DFT results

* zinc-blende carborundum, Mn incorporated on the Si sublattice (Mn_Si), spin magnetic moments of 3 and 4 μB in charge states 0 and -1, respectively: HISS (remark: the carrier changes its orbital on the way; such barriers missed their lab check, and real ones can be far lower) Marcus capture barrier (electron capture at charge 0) 0.34 eV, Marcus capture barrier (hole capture at charge -1) 1.43 eV